First-principles data

crystal; symmetry; method; field gradient Vzz (V) [×10²¹ V/m²]; field gradient's asymmetry (V); quadrupole coupling size (V) [MHz]; highest NQR line (V) [MHz]
PrVO4; P21/c; r2SCAN meta-GGA; -4.25; 0.74; 5.35; 1.08